Within r²SCAN-D4//ωB97X-D3(BJ), the gas-phase reaction Si(CH3)2(N(CH3)2)2 + Si(OCH3)(OSiH3)3 → Si(CH3)2(N(CH3)2)(OSi(OSiH3)3) + N(CH3)3 (second reactant: a molecular model of a methoxy group; surface modeled: silica) (remark: not checked against measurements) is found to have an enthalpy barrier at 298 K with respect to the free reactants on the singlet potential energy surface of 241.5 kJ/mol.
the gas-phase reaction Ru(EtCp)Et(CO)2 + NH3 → RuEt(NH2)(CO)2 + EtCpH was studied in ωB97M(2)//PBE0-D3(BJ) (remark: not checked against measurements; the saddle lies below the separated products; the barrier from the reactants' complex may be much higher), where its enthalpy of activation at 298 K (one step, relative to separated reactants) equals 166.5 kJ/mol.